DFT results

orthorhombic ruthenium diboride, isolated Pd impurity by r²SCAN -> Ru-site substitutional solution enthalpy of Pd 1.55 eV, solution energy of Pd on the Ru site at saturation 1.97 eV, ΔV per Pd-for-Ru substitution 1.9 Å³, E_b(Pd_Ru–vacancy) 0.74 eV